A neutral nitrogen interstitial in Nb₅B₂As (space group #69) (32-atom cell, μi = μi(pure element)) was studied in rev-vdW-DF2 (remark: doubtful: it includes the strain energy of another functional's geometry), where its formation energy equals -0.5 eV.